At the PBEsol level, Se on a lattice site in diamond-cubic Ge (space group Fd3̄m) (q = +1, spin S = 1/2) (remark: from a small supercell, whose images affect the defect strongly; the host's gap nearly or wholly closes in this functional; sensitive to a small gap between the defect's levels) shows a longitudinal force constant ΦL(Se–Ge) for the 3 Ge atoms nearest to Se of 2.4 eV/Å² and a Se–Ge stretching force constant for the 4th nearest Ge atom of 2.8 eV/Å².